Compound, Space group, measured, Functional, Heat of formation [eV atom⁻¹]
cesium strontium hydride CsSrH3, #221, -, r2SCAN+rVV10, -0.5
Bi5Sb3C6H12Te10Cl4, #1, -, rev-vdW-DF2, -0.3
cobalt silicide Co2Si, #225, Co2Si (Pnma): formation enthalpy = -117.2 kJ/mol (298 K), DFT-r2SCAN, 0.0
sodium gallium telluride NaGaTe2, #33, -, DFT-r2SCAN, -0.7
marcasite RuP2, -, -, DFT-r2SCAN, -0.7
TiGe7O16, #65, -, DFT-HSE06, -1.9
MgAlAsSe, #160, -, r2SCAN+rVV10, -1.0
GaSbTe, #166, -, r2SCAN+rVV10, -0.2